Calculated properties

Ge5S3Se7 in P3m1 by optB88-vdW → volume 23 Å³/atom